{"formula": "reaction Mo(N(CH3)2)2* + H* → Mo(N(CH3)2)* + HN(CH3)2* on Mo(110)", "xc": "r2SCAN+rVV10//rev-vdW-DF2", "remark": "this method puts whole depositions too far uphill", "reaction energy relative to isolated adsorbed species, without coadsorbate interactions [eV]": 1.41}